DFT results

monoclinic BeCdSe2 (Cm, no. 8) by r²SCAN → lattice constant a 13.07 Å, lattice constant b 3.915 Å, lattice constant c 7.058 Å, density 5.198 g/cm³, mean distance to the nearest neighbour 2.342 Å, β of the conventional cell 98.60 °